According to r2SCAN+rVV10, TlHf2Te4 (P-3m1, trigonal) has an enthalpy of formation of -0.8 eV/atom.

At the DFT-r2SCAN level, the (103) facet of Th2O2Te (I4/mmm, tetragonal) shows a surface energy σ of 0.6 J m⁻².

At the r2SCAN+rVV10 level, Ba3Ir4Sn4 (I-43m, cubic) shows a K of 98 GPa, a modulus of rigidity of 43 GPa and a tensile modulus of 112 GPa.

At the DFT-r2SCAN level, Ba(BrO3)2·H2O (C2/c, monoclinic) shows an ε_STH − ε_VBM of 2.25 eV and a STH binding energy of 0.89 eV.